- N-incorporated SiO$_2$ on the polar surfaces of 4H-SiC, O vacancy (charge 0; 1.5 Å into the amorphous SiO2 from the interface at the C face (000-1) of 4H-SiC; nearest its centre are Si at 1.4 Å, Si at 1.5 Å and O at 2.4 Å) in a stack: PBEsol on HSE06 geometries (remark: atoms' shifts narrowly missed their lab check; one small model of the interface) initial-state shift in the 1s binding energy of one oxygen atom caused by the defect centered 2.9 Å away 0.15 eV, initial-state shift in the 1s binding energy of one carbon atom caused by the defect centered 3.0 Å away -0.08 eV, initial-state shift in the 1s binding energy of one nitrogen atom caused by the defect centered 3.1 Å away 0.11 eV, initial-state contribution to the defect-induced Si 2p binding-energy shift ΔE$_B$, averaged over 2 atoms at a distance of 3.2 Å from the defect center 0.01 eV, initial-state shift in the 2p binding energy of one silicon atom caused by the defect centered 3.4 Å away -0.12 eV, initial-state shift in the 2p binding energy of one silicon atom caused by the defect centered 3.6 Å away 0.00 eV
- O-enriched TiN(001)/monoclinic ZrO$_2$(010)/TiN(001) heterostructure (O excess of 5.5 nm⁻²), interstitial B (1.2 Å outside the electrode's outer plane; nearest its centre are B at 0.0 Å, O at 1.4 Å and O at 1.4 Å) in a stack: PBEsol on r2SCAN geometries (remark: atoms' shifts narrowly missed their lab check; one small model of the interface; includes a wider rearrangement of the stack) defect-induced O 1s BE shift without final-state effects (one atom 1.4 Å from the defect center, lower signed value of the 2 site types there) 0.69 eV, defect-induced initial-state O 1s binding-energy shift for one atom 1.4 Å from the defect center (higher-valued of 2 site types at that distance) 0.76 eV, initial-state shift in the 1s binding energy of one nitrogen atom caused by the defect centered 1.4 Å away 0.26 eV, initial-state shift in the 2p binding energy of one titanium atom caused by the defect centered 2.4 Å away -0.78 eV, initial-state shift in the 2p binding energy of one titanium atom caused by the defect centered 2.5 Å away -0.32 eV, defect-induced Ti 2p BE shift without final-state effects (one atom 2.9 Å from the defect center, lower signed value of the 2 site types there) -0.53 eV
- La-doped HfO2/SiO2 on Si(001), O vacancy with added H (charge +3; 2.2 Å into the amorphous HfO2 from the SiO2/HfO2 interface nearest the channel's upper face; nearest its centre are H at 0.0 Å, O at 1.0 Å and O at 1.6 Å) in a stack: PBEsol on HSE06 geometries (remark: atoms' shifts narrowly missed their lab check; one small model of the interface; includes a wider rearrangement of the stack; atoms move off their sites; the passivant doesn't stay bonded at the defect) initial-state shift in the 1s binding energy of one oxygen atom caused by the defect centered 3.2 Å away 0.93 eV, initial-state shift in the 1s binding energy of one oxygen atom caused by the defect centered 3.3 Å away 1.03 eV, defect-induced O 1s BE shift without final-state effects (one atom 3.8 Å from the defect center, lower signed value of the 2 site types there) 0.14 eV, defect-induced initial-state O 1s binding-energy shift for one atom 3.8 Å from the defect center (higher-valued of 2 site types at that distance) 0.23 eV
- Al2O3 on 4H-SiC(0001), interstitial H (charge -1; 2.9 Å into the amorphous Al2O3 from the interface at the Si face (0001) of 4H-SiC; nearest its centre are H at 0.0 Å, Al at 1.5 Å and Al at 1.9 Å) in a stack: PBEsol on HSE06 geometries (remark: atoms' shifts narrowly missed their lab check; one small model of the interface; includes a wider rearrangement of the stack) initial-state shift in the 1s binding energy of one oxygen atom caused by the defect centered 2.7 Å away -0.44 eV, initial-state shift in the 2p binding energy of one aluminum atom caused by the defect centered 2.9 Å away -1.45 eV, initial-state shift in the 1s binding energy of one oxygen atom caused by the defect centered 3.1 Å away -0.03 eV, initial-state contribution to the defect-induced Al 2p binding-energy shift ΔE$_B$, averaged over 2 atoms at a distance of 3.1 Å from the defect center -0.29 eV, initial-state shift in the 1s binding energy of one oxygen atom caused by the defect centered 3.3 Å away -1.20 eV, initial-state shift in the 1s binding energy of one oxygen atom caused by the defect centered 3.5 Å away -0.97 eV
- amorphous HfO$_2$ film on a monolayer of WSe$_2$, O vacancy with added H (charge +3; 0.9 Å into the amorphous HfO2 from the interface; nearest its centre are H at 0.0 Å, O at 1.0 Å and Se at 2.6 Å) in a stack: PBEsol on HSE06+D3(BJ) geometries (remark: atoms' shifts narrowly missed their lab check; one small model of the interface; includes a wider rearrangement of the stack; an unsure alignment; atoms move off their sites; the passivant doesn't stay bonded at the defect) defect-induced initial-state O 1s binding-energy shift for one atom 3.5 Å from the defect center (higher-valued of 2 site types at that distance) 0.49 eV, initial-state shift in the 1s binding energy of one oxygen atom caused by the defect centered 3.6 Å away 0.59 eV, initial-state contribution to the defect-induced Se 3d binding-energy shift ΔE$_B$, averaged over 2 atoms at a distance of 3.7 Å from the defect center 0.27 eV, defect-induced O 1s BE shift without final-state effects (one atom 3.7 Å from the defect center, lower signed value of the 2 site types there) 0.46 eV, defect-induced initial-state O 1s binding-energy shift for one atom 3.7 Å from the defect center (higher-valued of 2 site types at that distance) 0.54 eV, initial-state shift in the 4f binding energy of one hafnium atom caused by the defect centered 4.0 Å away 0.29 eV
- o-phase Hf$_{0.5}$Zr$_{0.5}$O$_2$(100) on an amorphous SiO$_2$ layer, O vacancy with added 2 H (charge -2; 0.1 Å into the amorphous SiO2 from the interface; nearest its centre are Si at 1.0 Å, H at 1.4 Å and H at 1.5 Å) in a stack: PBEsol on HSE06 geometries (remark: atoms' shifts narrowly missed their lab check; one small model of the interface; the alloy is an ordered stand-in) defect-induced O 1s BE shift without final-state effects (one atom 3.6 Å from the defect center, lower signed value of the 2 site types there) -0.67 eV, defect-induced initial-state O 1s binding-energy shift for one atom 3.6 Å from the defect center (higher-valued of 2 site types at that distance) -0.51 eV, initial-state shift in the 1s binding energy of one oxygen atom caused by the defect centered 3.7 Å away -0.71 eV, initial-state shift in the 1s binding energy of one oxygen atom caused by the defect centered 3.8 Å away -0.48 eV, defect-induced O 1s BE shift without final-state effects (one atom 3.9 Å from the defect center, lower signed value of the 2 site types there) -0.47 eV, defect-induced initial-state O 1s binding-energy shift for one atom 3.9 Å from the defect center (higher-valued of 2 site types at that distance) -0.38 eV
- amorphous Al$_2$O$_3$ layer between (001)-oriented TaN electrodes with an additional 4.8 oxygen atoms per square nanometre, La on Ta's site (0.8 Å outside the electrode's outer plane; nearest its centre are La at 0.0 Å, O at 2.4 Å and N at 2.5 Å) in a stack: PBEsol on r2SCAN geometries (remark: atoms' shifts narrowly missed their lab check; one small model of the interface; the stack has a lower, rebuilt form; includes a wider rearrangement of the stack; atoms move off their sites) initial-state shift in the 1s binding energy of one oxygen atom caused by the defect centered 2.4 Å away -0.72 eV, initial-state N 1s core-electron binding energy shift (ΔCEBE) induced by the defect on one atom lying 2.5 Å from its centre, the 3rd of 3 classes at that radius from highest to lowest value -0.84 eV, initial-state contribution to the defect-induced N 1s binding-energy shift ΔE$_B$ of an individual atom 2.5 Å from the defect center (algebraically 2nd highest of 3 distinct shifts at that distance) -0.64 eV, initial-state N 1s BE shift due to the defect for the atom with the highest of 3 distinct values 2.5 Å from its center -0.52 eV, initial-state shift in the 1s binding energy of one nitrogen atom caused by the defect centered 2.6 Å away -0.48 eV, initial-state shift in the 1s binding energy of one oxygen atom caused by the defect centered 2.6 Å away -0.23 eV
- a-HfO$_2$-coated a-In$_3$GaZn$_2$O$_8$, N on O's site with added H (charge +6; 1.2 Å into the amorphous In3GaZn2O8 from the interface; nearest its centre are H at 1.2 Å, N at 1.2 Å and O at 1.3 Å) in a stack: PBEsol on HSE06 geometries (remark: atoms' shifts narrowly missed their lab check; one small model of the interface; includes a wider rearrangement of the stack; atoms move off their sites) defect-induced O 1s BE shift without final-state effects (one atom 3.9 Å from the defect center, lower signed value of the 2 site types there) 0.17 eV, defect-induced initial-state O 1s binding-energy shift for one atom 3.9 Å from the defect center (higher-valued of 2 site types at that distance) 0.74 eV, initial-state shift in the 2p binding energy of one zinc atom caused by the defect centered 3.9 Å away 0.62 eV, initial-state shift in the 3d binding energy of one indium atom caused by the defect centered 3.9 Å away 0.58 eV, initial-state shift in the 4f binding energy of one hafnium atom caused by the defect centered 4.0 Å away 0.89 eV
- a-Al$_2$O$_3$-coated a-In$_3$GaZn$_2$O$_8$, O vacancy (charge 0; 5.2 Å into the amorphous Al2O3 from the interface; nearest its centre are Al at 1.6 Å, Al at 2.0 Å and Al at 2.1 Å) in a stack: PBEsol on HSE06 geometries (remark: atoms' shifts narrowly missed their lab check; one small model of the interface) initial-state shift in the 1s binding energy of one oxygen atom caused by the defect centered 3.2 Å away -0.03 eV, initial-state shift in the 2p binding energy of one aluminum atom caused by the defect centered 3.4 Å away 0.14 eV, initial-state shift in the 2p binding energy of one aluminum atom caused by the defect centered 3.6 Å away 0.04 eV, initial-state shift in the 1s binding energy of one oxygen atom caused by the defect centered 3.7 Å away 0.15 eV
- a-HfO$_2$-coated a-SiO$_2$, interstitial O (charge +2; 5.4 Å into the amorphous HfO2 from the interface; nearest its centre are O at 0.0 Å, O at 1.4 Å and O at 1.4 Å) in a stack: PBEsol on HSE06 geometries (remark: atoms' shifts narrowly missed their lab check; one small model of the interface; includes a wider rearrangement of the stack) initial-state shift in the 1s binding energy of one oxygen atom caused by the defect centered 2.9 Å away -0.10 eV, defect-induced Hf 4f BE shift without final-state effects (one atom 3.1 Å from the defect center, lower signed value of the 2 site types there) 0.08 eV, defect-induced initial-state Hf 4f binding-energy shift for one atom 3.1 Å from the defect center (higher-valued of 2 site types at that distance) 0.15 eV, defect-induced O 1s BE shift without final-state effects (one atom 3.2 Å from the defect center, lower signed value of the 2 site types there) -0.01 eV, defect-induced initial-state O 1s binding-energy shift for one atom 3.2 Å from the defect center (higher-valued of 2 site types at that distance) 0.21 eV, defect-induced Hf 4f BE shift without final-state effects (one atom 3.3 Å from the defect center, lower signed value of the 2 site types there) 0.11 eV
- amorphous Al2O3 on amorphous SiO2, O vacancy with added 2 H (charge 0; 2.2 Å into the amorphous Al2O3 from the interface; nearest its centre are H at 1.2 Å, Al at 1.7 Å and O at 1.8 Å) in a stack: PBEsol on HSE06 geometries (remark: atoms' shifts narrowly missed their lab check; one small model of the interface) defect-induced O 1s BE shift without final-state effects (one atom 3.5 Å from the defect center, lower signed value of the 2 site types there) -0.37 eV, defect-induced initial-state O 1s binding-energy shift for one atom 3.5 Å from the defect center (higher-valued of 2 site types at that distance) 0.04 eV, initial-state shift in the 1s binding energy of one oxygen atom caused by the defect centered 3.6 Å away 0.10 eV, initial-state shift in the 2p binding energy of one aluminum atom caused by the defect centered 3.6 Å away -0.30 eV, initial-state shift in the 2p binding energy of one aluminum atom caused by the defect centered 3.7 Å away -0.08 eV, initial-state shift in the 1s binding energy of one oxygen atom caused by the defect centered 3.7 Å away 0.05 eV
- Si$_4$O$_5$N$_2$/Si(001), O vacancy with added F (charge -1; 2.1 Å into the amorphous Si4O5N2 from the interface; nearest its centre are Si at 0.5 Å, O at 1.5 Å and O at 1.5 Å) in a stack: PBEsol on HSE06 geometries (remark: atoms' shifts narrowly missed their lab check; one small model of the interface) initial-state shift in the 1s binding energy of one oxygen atom caused by the defect centered 4.5 Å away -0.28 eV, initial-state shift in the 2p binding energy of one silicon atom caused by the defect centered 4.5 Å away -0.40 eV, defect-induced Si 2p BE shift without final-state effects (one atom 4.9 Å from the defect center, lower signed value of the 2 site types there) -0.52 eV, defect-induced initial-state Si 2p binding-energy shift for one atom 4.9 Å from the defect center (higher-valued of 2 site types at that distance) -0.29 eV, initial-state shift in the 1s binding energy of one oxygen atom caused by the defect centered 5.0 Å away -0.15 eV
- GeO2 on Ge(001), O vacancy (charge 0; 1.5 Å into the amorphous GeO2 from the interface; nearest its centre are Ge at 1.4 Å, Ge at 1.5 Å and O at 2.4 Å) in a stack: PBEsol on HSE06 geometries (remark: atoms' shifts narrowly missed their lab check; one small model of the interface) initial-state shift in the 1s binding energy of one oxygen atom caused by the defect centered 4.1 Å away -0.01 eV, defect-induced Ge 2p BE shift without final-state effects (one atom 4.2 Å from the defect center, lower signed value of the 2 site types there) -0.10 eV, defect-induced initial-state Ge 2p binding-energy shift for one atom 4.2 Å from the defect center (higher-valued of 2 site types at that distance) -0.04 eV, initial-state shift in the 2p binding energy of one germanium atom caused by the defect centered 4.3 Å away -0.05 eV
- SiO2 on Si0.75Ge0.25(110) strained to Si, Si dangling bond (backed by two O and one Si) with B in place of the Si (charge 0; 1.1 Å into the amorphous SiO2 from the interface; nearest its centre are B at 0.0 Å, O at 1.4 Å and O at 1.4 Å) in a stack: PBEsol on HSE06 geometries (remark: atoms' shifts narrowly missed their lab check; one small model of the interface) defect-induced O 1s BE shift without final-state effects (one atom 1.4 Å from the defect center, lower signed value of the 2 site types there) 0.32 eV, defect-induced initial-state O 1s binding-energy shift for one atom 1.4 Å from the defect center (higher-valued of 2 site types at that distance) 0.41 eV, initial-state shift in the 2p binding energy of one silicon atom caused by the defect centered 2.1 Å away 0.02 eV, initial-state contribution to the defect-induced Si 2p binding-energy shift ΔE$_B$, averaged over 2 atoms at a distance of 2.8 Å from the defect center 0.17 eV, initial-state shift in the 1s binding energy of one oxygen atom caused by the defect centered 3.2 Å away 0.00 eV, initial-state shift in the 1s binding energy of one oxygen atom caused by the defect centered 3.3 Å away 0.05 eV
- monoclinic HfO$_2$(001) sandwiched between Ti$_3$AlC(001) electrodes, Y on Hf's site (2.9 Å into the monoclinic HfO2(001) from the electrode's outer plane; nearest its centre are Y at 0.0 Å, O at 2.2 Å and O at 2.2 Å) in a stack: PBEsol on r2SCAN geometries (remark: atoms' shifts narrowly missed their lab check; one small model of the interface; the stack's own moments are left out) initial-state shift in the 1s binding energy of one oxygen atom caused by the defect centered 3.8 Å away 0.01 eV, initial-state shift in the 2p binding energy of one titanium atom caused by the defect centered 3.8 Å away 0.07 eV
- orthorhombic Hf0.5Zr0.5O2 between W(001) electrodes with 6.0 more O per nm², interstitial O (1.9 Å into the orthorhombic Hf0.5Zr0.5O2 from the electrode's outer plane that the polarization points towards; nearest its centre are O at 0.0 Å, Zr at 2.0 Å and Zr at 2.1 Å) in a stack: PBEsol on r2SCAN geometries (remark: atoms' shifts narrowly missed their lab check; one small model of the interface; the stack has a lower, rebuilt form; includes a wider rearrangement of the stack) defect-induced initial-state O 1s binding-energy shift for one atom 2.7 Å from the defect center (higher-valued of 2 site types at that distance) -0.06 eV, initial-state shift in the 1s binding energy of one oxygen atom caused by the defect centered 2.9 Å away -0.09 eV, initial-state shift in the 1s binding energy of one oxygen atom caused by the defect centered 3.1 Å away -0.40 eV, initial-state shift in the 4f binding energy of one tungsten atom caused by the defect centered 3.2 Å away 0.03 eV, initial-state shift in the 1s binding energy of one oxygen atom caused by the defect centered 3.2 Å away -0.43 eV, initial-state shift in the 1s binding energy of one oxygen atom caused by the defect centered 3.5 Å away -0.23 eV